First-principles data

Li2Ag (P6/mmm); r2SCAN; density: 4.18 g/cm³; cohesive energy: 2.14 eV/atom; states at Fermi level: 0.324 per eV per atom
TlLaSe2 (R-3m); r²SCAN+rVV10; density: 6.57 g/cm³; energy above competing phases: -4 meV/atom; cohesive energy: 4.64 eV/atom
ScRuP (Pnma); r²SCAN+rVV10; density: 6.56 g/cm³; energy above competing phases: 59 meV/atom; cohesive energy: 6.06 eV/atom; states at Fermi level: 0.33 per eV per atom
BiVO4 (Cc), no spin; r²SCAN+D3; density: 7.23 g/cm³; vs lab value: BiVO4 (pucherite, Pbcn): density 6.69 g/cm³
LiGe2 (Cmcm); r2SCAN; density: 4.94 g/cm³; energy above competing phases: 201 meV/atom; cohesive energy: 3.11 eV/atom; states at Fermi level: 0.28 per eV per atom
Sr3SnSe2S2 (Cm); r2SCAN; density: 4.28 g/cm³; energy above competing phases: 20 meV/atom; cohesive energy: 4.37 eV/atom
α-Si3N4; r2SCAN; density: 3.19 g/cm³; energy above competing phases: -497 meV/atom; cohesive energy: 6.02 eV/atom; vs lab value: density 3.2 g/cm³ (α, 300 K), cohesive energy 3993.2 kJ/mol, or 5.9124 eV per atom (α)
CaYInTe3 (Imm2); PBE; density: 5.19 g/cm³; energy above competing phases: 47 meV/atom; cohesive energy: 3.78 eV/atom
Na4Nb3SbO12 (R-3); r2SCAN; density: 4.84 g/cm³; energy above competing phases: 11 meV/atom; cohesive energy: 5.50 eV/atom
LiYCu2Al2 (Cmmm); r2SCAN; density: 4.70 g/cm³; energy above competing phases: 46 meV/atom; cohesive energy: 3.80 eV/atom; states at Fermi level: 0.43 per eV per atom
Li4BeGeSi2 (P3m1); r2SCAN; density: 2.21 g/cm³; cohesive energy: 3.07 eV/atom; states at Fermi level: 0.122 per eV per atom
NiTiO3 (R3c); r²SCAN+U; density: 5.08 g/cm³; energy above competing phases: 10 meV/atom; vs lab value: NiTiO3 (R-3): density 5.08 g/cm³